When a Sc dopant on an Yb site (ScYb) in trigonal YbNiAl (P31m, no. 157) (1 in 9) is calculated with PBEsol, the average distance from the dopant site to its 11 nearest neighbors is 2.917 Å and the relative change in mean atomic volume is -1.159 %.

We ran r²SCAN on a Na dopant on an In site (NaIn) (11-fold site) in trigonal Ni₂In₃ (P3̄m1, no. 164) (1 in 27) and found that its average distance from the dopant site to its 11 nearest neighbors is 2.926 Å and its relative change in mean atomic volume is 0.206 %.